Simulation summary

orthorhombic Ba₄Mn₃O₁₀ [No. 64] by r²SCAN+U => density 6.08 g/cm³, energy above competing phases -10 meV/atom
rhombohedral Zr₂Co₃Os [No. 166] by r²SCAN => density 10.30 g/cm³, energy above competing phases 59 meV/atom, cohesive energy 5.91 eV/atom, states at Fermi level 0.83 per eV per atom
monoclinic Y₂MgFeO₆ [No. 14] by r²SCAN+U => density 5.29 g/cm³, energy above competing phases 28 meV/atom
orthorhombic Ta₂NiP [No. 31] by r²SCAN => density 13.13 g/cm³, energy above competing phases 24 meV/atom, cohesive energy 6.72 eV/atom, states at Fermi level 0.41 per eV per atom
monoclinic Gd₂NiRuO₆ [No. 14] by r²SCAN+U => density 8.18 g/cm³, energy above competing phases 10 meV/atom
NiAs-type iron mononitride by r²SCAN => density 6.69 g/cm³, energy above competing phases 172 meV/atom, cohesive energy 4.70 eV/atom, states at Fermi level 0.26 per eV per atom
orthorhombic LaMg₂Pd [No. 63] by PBE => density 5.09 g/cm³, energy above competing phases -31 meV/atom, cohesive energy 3.27 eV/atom, states at Fermi level 0.60 per eV per atom
rhombohedral NiMn₂GeO₆ [No. 146] by r²SCAN+rVV10 => density 5.76 g/cm³, energy above competing phases 27 meV/atom, cohesive energy 5.17 eV/atom
Ac2MnTcO6 [Pmna] by r²SCAN => density 8.78 g/cm³, energy above competing phases 37 meV/atom, cohesive energy 6.16 eV/atom, states at Fermi level 0.10 per eV per atom
rhombohedral Ba₂Ru₃Zn₁₄ [No. 166] by r²SCAN => density 7.50 g/cm³, energy above competing phases 46 meV/atom, cohesive energy 2.46 eV/atom, states at Fermi level 0.43 per eV per atom
cubic LiY₂Ge [No. 225] by r²SCAN => density 4.78 g/cm³, cohesive energy 3.89 eV/atom, states at Fermi level 0.60 per eV per atom
SrCaSc2O5 [Cmcm] by PBE => density 4.15 g/cm³, energy above competing phases 28 meV/atom, cohesive energy 6.26 eV/atom
NaFeSb [P4/nmm] by r²SCAN+rVV10 => density 4.99 g/cm³, energy above competing phases 90 meV/atom, cohesive energy 3.15 eV/atom
tetragonal ReRuBe₂Si₂ [No. 99] by PBE => density 8.62 g/cm³, energy above competing phases 74 meV/atom, cohesive energy 5.57 eV/atom, states at Fermi level 0.57 per eV per atom
trigonal HfSeS [No. 156] by PBE => density 5.76 g/cm³, cohesive energy 5.49 eV/atom
monoclinic ZrTiTe₄ [No. 12] by r²SCAN+rVV10 => density 6.17 g/cm³, energy above competing phases 16 meV/atom, cohesive energy 4.41 eV/atom, states at Fermi level 0.32 per eV per atom
cubic LaPtBe₁₂ [No. 226] by r²SCAN+rVV10 => density 4.74 g/cm³, cohesive energy 4.22 eV/atom, states at Fermi level 0.222 per eV per atom
tetragonal CsMnTe₂ [No. 119] by HSE06 => density 4.71 g/cm³
orthorhombic manganese diphosphide [No. 58] by PBE => density 4.84 g/cm³, cohesive energy 4.08 eV/atom, states at Fermi level 0.43 per eV per atom
tetragonal Sr₃VO₅ [No. 123] by r²SCAN+U+rVV10 => density 5.18 g/cm³, energy above competing phases 14 meV/atom, states at Fermi level 0.09 per eV per atom
KCu3Te3 [Cmcm] by r²SCAN+rVV10 => density 5.43 g/cm³, energy above competing phases 33 meV/atom, cohesive energy 3.31 eV/atom, states at Fermi level 0.35 per eV per atom
trigonal AgInP₂Se₆ [No. 163] by PBE => density 4.45 g/cm³, energy above competing phases -21 meV/atom, cohesive energy 2.99 eV/atom
hexagonal LuPtAs [No. 194] by PBE => density 12.53 g/cm³, energy above competing phases 33 meV/atom, cohesive energy 5.34 eV/atom, states at Fermi level 0.22 per eV per atom
rhombohedral MnV(BO₃)₂ [No. 148] by PBE => density 3.99 g/cm³, energy above competing phases 45 meV/atom, cohesive energy 6.20 eV/atom, states at Fermi level 0.42 per eV per atom
monoclinic CuFeVO₅ [No. 15] by r²SCAN+U => density 4.43 g/cm³, energy above competing phases 29 meV/atom
LaCr2SiN [Cmcm] by r²SCAN => density 5.89 g/cm³, cohesive energy 4.83 eV/atom, states at Fermi level 0.321 per eV per atom
rhombohedral Cs₂LiInH₆ [No. 166] by r²SCAN => density 3.92 g/cm³, energy above competing phases 37 meV/atom, cohesive energy 2.15 eV/atom
monoclinic calcium superoxide [No. 12] by r²SCAN => density 2.69 g/cm³, energy above competing phases 131 meV/atom, cohesive energy 3.87 eV/atom, states at Fermi level 0.05 per eV per atom
LaGdPtTe3 [Cmcm] by r²SCAN => density 8.43 g/cm³, energy above competing phases 80 meV/atom, cohesive energy 4.84 eV/atom
hexagonal silicon diphosphate [No. 176] by PBE => density 2.78 g/cm³, cohesive energy 5.61 eV/atom [lab value: SiP2O7 (AIII, monoclinic, P21/c): density 3.046 g/cm³ (single crystal, X-ray density, X-ray diffraction)]
tetragonal SrCaAuIn₇ [No. 99] by r²SCAN => density 6.93 g/cm³, energy above competing phases 29 meV/atom, cohesive energy 2.85 eV/atom, states at Fermi level 0.21 per eV per atom
hexagonal ScMoN₂ [No. 194] by r²SCAN => density 6.71 g/cm³, cohesive energy 6.04 eV/atom, states at Fermi level 0.76 per eV per atom